DFT results

| Formula | Case | Theory | Remark | Vertical trap level E_T − E_V(a-InGaZnO4) for charge +1 → +2 [eV] | Mass-weighted displacement ΔQ between charge states +2 and +1 [amu^½ Å] |
|---|---|---|---|---|---|
| an O vacancy near the interface of amorphous SiO2 on amorphous InGaZnO4 (model 2) | 2.9 Å into the amorphous SiO2 from interface 1, at a site bonded to 2 Si | HSE06 | one site in one model; a metastable level; the defect moves or rebonds away from this site; includes a wider rearrangement of the stack; not converged with the cell's size; this method missed its lab check; includes rebonding | 0.54 | 7.8 |